ligand redistribution MoH(O)₂Cl(g) + SiH₄(g) → MoH₂(O)₂(g) + SiH₃Cl(g); PBE0-D3(BJ)//ωB97X-D3(BJ) (remark: not checked against measurements); enthalpy of activation at 298 K (singlet pathway, from separated reactants): 71.5 kJ/mol
YAG (Y3Al5O12) (Ia-3d), Cr on Al's site, on the 16a site with 6 O neighbours at a mean 1.92 Å; r2SCAN with HSE06 band edges (remark: less sure for a partly filled d or f shell; the host's gap may be too narrow; this method missed its lab check); ε(2+/1+) − Ev: 0.91 eV; Ec − ε(2+/1+): 5.34 eV; ε(1+/0) − Ev: 2.05 eV; donor ionization energy (1+/0): 4.20 eV
silicon (100) surface (2×1) whose dimers each carry one hydrogen atom and one NH₂ group, with all the groups on the same side of the row, surface Si atom (bonded to H and 2 Si, and to O of the adsorbate; 1.6 Å below the adsorbate-free surface's top heavy atom) beside reacted N2O (split into N2 (with no bond to the surface) and O (on Si)), areal coverage of 0.85 per square nanometer; r2SCAN+rVV10 (remark: other products may be lower); interatomic distance between bonded Si and H atoms: 1.50 Å; d(Si–Si): 2.35 Å; distance from surface Si to the bonded O atom of the adsorbate: 1.66 Å
a-InGaZnO₄ (cooling rate 270 K/ps), In atom (bonded to 5 O; 3.77 Å from the defect) at an O vacancy with one H 2.3 Å away (charge -1; as H on metal; the missing O was bonded to 2 In and 2 Zn; the metals nearest to the vacant site are Zn at 1.6 Å, In at 1.8 Å, Zn at 1.9 Å, In at 2.3 Å and Ga at 3.4 Å); HSE06 on r2SCAN geometries (remark: such values missed their lab check, which had only other elements; a learned potential made the glass; it may ionize in a larger cell; metals trap two of the electrons, and in HSE06 such forms are almost never as stable as charge +1; the sign means little, as η is near 1); ¹¹⁵In quadrupolar coupling constant C_Q: -280 MHz
orthorhombic Si2 Ti1 (No. 63), N at a vacancy trap on the Ti sublattice, N adjacent to 3 Si and 1 Ti; r2SCAN; N LVM energy (lowest of 3 modes, fixed host): 53 meV; second-lowest of the three local vibrational mode energies of N (host atoms fixed): 82 meV; highest vibrational mode energy ħω of N (host atoms fixed): 90 meV
GaF₃ (amorphous), reaction Ga* + 3 F* + 3 H(Me2amd)(g) → Ga vacancy + Ga(Me2amd)3(g) + 3 HF(g) (Me2amd = N,N'-dimethylacetamidinate) at a top Ga atom (originally bonded to 5 F), surface area of 1.39 nm² per cell; RPBE//r2SCAN+rVV10 (remark: r2SCAN+rVV10 missed its lab check on which materials etch; one site of one small amorphous model); overall energy of reaction per atom etched: 2.51 eV
the gas-phase dissociative electron attachment e⁻ + VPhCl3 → VPhCl2⁻ + Cl; B2GP-PLYP-D3(BJ)//ωB97X-D3(BJ) (remark: not checked against measurements); thermochemical threshold at 0 K: 1.19 eV
bare θ-TaN(0001), ending in Ta, surface Ta atom (bonded to H and 3 N; level with the adsorbate-free surface's top heavy atom) beside reacted MeOH (split into CH3O (on Ta) and H (on Ta)), coverage 1.12 per nm²; r2SCAN ΔSCF on r2SCAN+rVV10 geometries (remark: its lab check passed, but had no case like this; the surface is metastable, as it has a lower form; its calibration, in a metal, may not carry over; other products may be lower); EB(Ta 4f7/2) (EF = 0, calibrated to one experimental line): 22.56 eV
reaction of CH₃C(O)OOH with GeH₂F(SiH₃) in water to give CH₃COOH and GeH₂F(OSiH₃), solutes in molecular (undissociated) form, 1 M in pure water, implicit solvation only; PBE0-D3(BJ)/SMD//B3LYP-D4 (remark: checked against only a few measurements); reaction free energy at 25 °C: -427.1 kJ/mol
a-In-Ga-O (cation ratio In:Ga = 3:1), In atom (bonded to 5 O and 1 H; to 6 O without the defect; 2.06 Å from the defect) at interstitial H (charge -1; as H on metal; nearest metals In at 1.8 Å, In at 2.1 Å, In at 2.8 Å, In at 2.9 Å and In at 3.5 Å); LAK on r2SCAN geometries (remark: such values missed their lab check, which had only other elements; a learned potential made the glass; usually not the lowest form at this charge); ¹¹⁵In quadrupolar coupling constant C_Q: 157 MHz
reaction Ti(N(CH3)2)4(g) + 9/4 [AlH(CH3)2]2(g) → Al3Ti(s) + 3/2 Al(CH3)3(g) + 4 CH3NCH2(g) + 2 H2(g) + 9/2 CH4(g); ωB97M-V with measured sublimation enthalpies and rev-vdW-DF2's formation energy of the solid (remark: this method missed its lab check); ΔrH(298 K): 2.70 eV
β-Si₃N₄ (No. 176), Tc_{Si}, spin magnetic moments of 2 and 1 μB in charge states -5 and -6, respectively; HSE06 (remark: an unsure charge correction; such values missed their lab check); FWHM at 0 K of the luminescence from hole capture by a centre of charge -6: 0.53 eV
Mo2N (I41/amd), Pd migration by the interstitial mechanism; optB86b-vdW on r2SCAN geometries (remark: not checked against measurements; the host's order may not be its lowest; the perfect host can distort, which makes this less sure; a lower, disordered structure isn't counted); Em in the (001) plane: 2.20 eV; 3D migration barrier: 2.20 eV; solution energy at the highest saddle point, relative to bulk Pd: 6.22 eV
Ta at the coincidence interface of Rh(111) with cubic (3C) SiC(111) terminated by Si, most stable site, solute coverage 1 atom per 0.75 nm², 4:3 coincidence cell, 30° rotation, SiC strained 0.7% and 0.7%; r2SCAN (remark: an idealized interface, with no sites tried inside the SiC); r_min(Ta–Rh) measured from the solute: 2.64 Å; Bader charge of solute Ta: 1.62 e; Hirshfeld magnetic moment of the Ta solute: 0.00 Bohr magnetons; tantalum solute atomic volume from Voronoi analysis: 13.8 Å³
single Pd adatom at an A step (with a square microfacet) of Os(0001); transition-state theory on RPBE with r2SCAN+rVV10's prefactor (remark: the same calculation in r2SCAN+rVV10 missed its lab check on barriers); jump rate per path parallel to the step at its foot, 25 °C: 190 s⁻¹; jump rate per path parallel to the step at its foot, 100 °C: 24000 s⁻¹; jump rate per path parallel to the step at its foot, 250 °C: 6e+06 s⁻¹; jump rate per path parallel to the step at its foot, 400 °C: 1.3e+08 s⁻¹
single In adatom on the bare W termination of WC(0001); transition-state theory on r2SCAN+rVV10 (remark: this method missed its lab check on barriers; only a scale, as the barrier is under 3 kT); hopping rate per path in the easiest direction at 25 °C: 1.1e+11 s⁻¹; hopping rate per path in the easiest direction at 100 °C: 2e+11 s⁻¹; hopping rate per path in the easiest direction at 250 °C: 3.9e+11 s⁻¹; hopping rate per path in the easiest direction at 400 °C: 5.6e+11 s⁻¹